| Crystal | Space group | Theory | Remark | Sr2RuSnO6–Ba2RuSnO6 mixing energy (I4/m endmembers as reference) [meV/atom] |
|---|---|---|---|---|
| BaSrRuSnO6 | I-4 | LDA | doubtful: the cell and its end members may not have kept one structure | 9.090 |